Simulation summary

We ran DFT (r2SCAN) on InCd<sub>2</sub>AgS<sub>4</sub> in I-42m and found that its stiffness matrix element C13 is 54.18 GPa, its stiffness matrix element C33 is 71.04 GPa, its stiffness matrix element C44 is 23.54 GPa, its Voigt-Reuss-Hill Poisson ratio ν<sub>VRH</sub> is 0.378, its longitudinal acoustic velocity (polycrystalline average) is 4.125 km s⁻¹ and its transverse elastic wave velocity in the polycrystal is 1.826 km s⁻¹.

When Ca<sub>3</sub>GeO<sub>5</sub> in P-43m ((001) biaxial strain, ε = -0.5%) is calculated with HSEsol, the calculated lowest direct band-gap energy E<sub>dir</sub> is 4.041 eV.

When La4Ag3Au in P4/mmm (at 2 GPa) is calculated with DFT (r2SCAN), the average volume per atom is 26.7 Å3/atom.

We ran PBEsol+DMFT on V<sub>3</sub>Si<sub>5</sub>C<sub>8</sub> in P3m1 and found that its largest paramagnetic-state d-shell local moment at long times is 0.310 μ_B, its instantaneous d-shell moment (maximum over sites) is 1.717 μ_B and its mass enhancement factor is 1.244.

When B<sub>2</sub>S<sub>2</sub>O<sub>9</sub> in C2 ((001) biaxial strain, ε = +0.5%) is calculated with r2SCAN+rVV10, the direction-averaged hole mass m<sub>h</sub> (harmonic mean) is 2.779 m_0.

When Cu<sub>3</sub>Co<sub>2</sub>Mo<sub>3</sub> in R32 (using the Mo<sub>3</sub>Rh<sub>2</sub>Cu<sub>3</sub> cell parameters) is calculated with SCAN, the density of electronic states g(E) within roughly 0.2 eV on either side of the Fermi level is 0.626 states/eV per atom, the near-E<sub>F</sub> spin polarization is -18.13 % and the highest spin moment of any atom is 1.531 μ_B.

We ran PBEsol+SOC on LuN<sub>2</sub> in Fm-3m (using the NpN<sub>2</sub> cell parameters) and found that its density of electronic states g(E) within roughly 0.2 eV on either side of the Fermi level is 1.208 states/eV per atom.

When AlB2-type TiB2 in P6/mmm is calculated with LAK, the ΔE<sub>f</sub> is -1.08 eV atom⁻¹. Experiment gives it a formation enthalpy of -1.051 eV/atom (298 K, nitrogen equilibrium measurements).

We ran DFT (PBEsol) on ZrCd<sub>6</sub>O<sub>8</sub> in Fm-3m (at a pressure of 2 GPa) and found that its average volume per atom is 13.6 Å3/atom.

When PtPdRb<sub>2</sub>O<sub>4</sub> in C2 (Amm2-ordered) is calculated with WC, the density of electronic states g(E) within roughly 0.4 eV on either side of the Fermi level is 0.698 states/eV per atom.

When Al<sub>2</sub>In<sub>2</sub>NAs<sub>3</sub> in Pmm2 is calculated with WC (remark: doubtful: it includes the strain energy of another functional's geometry), the ΔE<sub>f</sub> is -0.36 eV atom⁻¹.

When GaIn<sub>2</sub>Zr<sub>3</sub> in P4/mmm is calculated with DFT (PBEsol), the density of electronic states g(E) within roughly 0.2 eV on either side of the Fermi level is 0.713 states/eV per atom, the Voigt–Reuss–Hill shear modulus is 54.40 GPa, the Young's modulus (Voigt–Reuss–Hill average) is 139.8 GPa, the stiffness matrix element C11 is 176.7 GPa, the stiffness matrix element C12 is 64.69 GPa and the stiffness matrix element C13 is 81.80 GPa.